First-principles data

With DFT (LDA), we obtain for $\mathrm{Vac_{Hf}}^{0}$ in HfGe (space group Fm-3m) (32-atom supercell) a DOS within ~0.4 eV of E$_F$ of 0.327 states/eV per atom. Calculations on Zr$_5$In$_3$ (space group Cmmm) with DFT-PBEsol yield a DOS within ~0.4 eV of E$_F$ of 0.940 states/eV per atom, a G$_H$ of 39.40 GPa, a Hill-averaged Young's modulus of 104.7 GPa and a VRH Poisson's ratio of 0.328. Calculations on $\mathrm{Co_{Ni}}$ (8-fold site) in Ni$_3$Sb$_2$As$_2$ (space group P2$_1$/c) (on 1 of 12 sublattice sites) with hybrid DFT (HSE06) yield a DOS within ~0.4 eV of E$_F$ of 0.353 states/eV per atom. Calculations on $\mathrm{Pt_{Al}}$ (site 4 of 5) in titanium trialuminide (space group I4/mmm) (4.17% Pt substitution) with hybrid DFT (HSE06) yield a DOS within ~0.4 eV of E$_F$ of 0.336 states/eV per atom. Calculations on $\mathrm{Ga_{Pt}}$ in L12 Pt$_3$Ag (space group Pm-3m) (16.7% Ga substitution) with r2SCAN+rVV10 yield a DOS within ~0.4 eV of E$_F$ of 0.524 states/eV per atom. With DFT (LDA), we obtain for Ba$_2$Nb$_5$O$_9$ (space group P4/mmm) a DOS within ~0.4 eV of E$_F$ of 0.218 states/eV per atom. Calculations on $\mathrm{Pb_{Pd}}$ (site 2 of 2) in D022 Pd$_3$In (on 1 of 24 sublattice sites) with hybrid DFT (HSE06) yield a DOS within ~0.4 eV of E$_F$ of 0.290 states/eV per atom. With MS-PBEl, we obtain for $\mathrm{Zn_{Co}}$ (next to 6 Co, 3 Fe and 3 Ni) in Fe$_3$Co$_3$Ni$_4$ (space group P3m1) (16.7% Zn substitution) a DOS within ~0.4 eV of E$_F$ of 0.809 states/eV per atom, a spin polarisation in the vicinity of the Fermi level of -57.63 %, a total spin magnetic moment of the cell of 29.44 μ_B and a maximum local spin moment of 2.676 μ_B. Calculations on $\mathrm{Cl_{O}}$ in La$_5$Si$_3$O (space group P6$_3$/mcm) (on 1 of 4 sublattice sites) with DFT (LDA) yield a DOS within ~0.4 eV of E$_F$ of 0.729 states/eV per atom. Calculations on Pd$_{14}$CuBi (space group Amm2) with vdW-DF3-opt1 yield a DOS within ~0.4 eV of E$_F$ of 1.368 states/eV per atom. Calculations on Ge substituting for Al (8-fold site) in HfNi4Al3 (space group R-3m) (1 in 12) with r2SCAN+SOC yield a DOS within ~0.4 eV of E$_F$ of 0.518 states/eV per atom. With r2SCAN+SOC, we obtain for $\mathrm{Al_{La}}^{0}$ in La$_2$CuZn$_4$Al$_3$ (space group P-4m2) (30-atom supercell) a DOS within ~0.4 eV of E$_F$ of 0.404 states/eV per atom. With DFT (r2SCAN), we obtain for Fe$_5$Co$_2$Ni$_5$ (space group C2/m) a DOS within ~0.4 eV of E$_F$ of 0.653 states/eV per atom, a spin polarisation in the vicinity of the Fermi level of -60.82 % and a maximum local spin moment of 2.931 μ_B. With DFT (r2SCAN), we obtain for $\mathrm{Mn_{Cr}}$ in CrCo$_2$Ga (space group Fm-3m) (on 1 of 8 sublattice sites) a DOS within ~0.4 eV of E$_F$ of 0.800 states/eV per atom, a spin polarisation in the vicinity of the Fermi level of 53.58 %, a total spin magnetic moment of the cell of 25.93 μ_B and a maximum local spin moment of 3.136 μ_B. With hybrid DFT (HSE06), we obtain for $\mathrm{Cd_{In}}$ in InB$_4$P$_5$ (space group Imm2) (on 1 of 5 sublattice sites) a DOS within ~0.4 eV of E$_F$ of 0.077 states/eV per atom. With r2SCAN+SOC, we obtain for Hf$_4$Ti$_3$C$_2$N$_5$ (space group R3m) a DOS within ~0.4 eV of E$_F$ of 0.302 states/eV per atom.